Calculated properties

Within strained cells' stresses (r²SCAN), triclinic Al4Y4O11 (space group P1) is found to have a longitudinal modulus CL as entered in AMSET of 338 GPa.
orthorhombic ordered ZnTe0.25S0.75 (space group Pmn2_1) (temperature: 600, bands: hse06, carriers: holes, doping: 19) was studied in strained cells' stresses (r²SCAN+rVV10), where its longitudinal modulus CL as entered in AMSET equals 114 GPa.
Mg3SeS2 (space group Cc) was studied in strained cells' stresses (r²SCAN), where its longitudinal modulus CL as entered in AMSET equals 84 GPa.
Within strained cells' stresses (r²SCAN+rVV10), CdAlBiTe (space group R3m) (temperature: 600, bands: hse06, carriers: electrons, doping: 19) is found to have a longitudinal modulus CL as entered in AMSET of 70 GPa.
orthorhombic RbGe3As3 (space group Pnma) was studied in strained cells' stresses (r²SCAN), where its longitudinal modulus CL as entered in AMSET equals 31 GPa.
monoclinic Na2GeS3 (space group P2_1/c) was studied in strained cells' stresses (r²SCAN+rVV10), where its longitudinal modulus CL as entered in AMSET equals 41 GPa.
triclinic SiTeS (space group P-1) (temperature: 600, bands: hse06, carriers: electrons, doping: 19) was studied in strained cells' stresses (r²SCAN+rVV10), where its longitudinal modulus CL as entered in AMSET equals 26 GPa.
Within strained cells' stresses (r²SCAN), tetragonal Si2BP (space group I-42d) is found to have a longitudinal modulus CL as entered in AMSET of 268 GPa.
K2CuNbS4 (space group Fddd) was studied in strained cells' stresses (r²SCAN+rVV10), where its longitudinal modulus CL as entered in AMSET equals 41 GPa.
tetragonal ordered In0.5Al0.5Sb (space group I-42d) was studied in strained cells' stresses (r²SCAN), where its longitudinal modulus CL as entered in AMSET equals 86 GPa.
Within strained cells' stresses (r²SCAN+rVV10), tetragonal BeHg3Te4 (space group I-42m) (temperature: 600, bands: hse06, carriers: holes, doping: 19) is found to have a longitudinal modulus CL as entered in AMSET of 71 GPa.
BaY2Te4 (space group Pnma) was studied in strained cells' stresses (r²SCAN+rVV10), where its longitudinal modulus CL as entered in AMSET equals 74 GPa.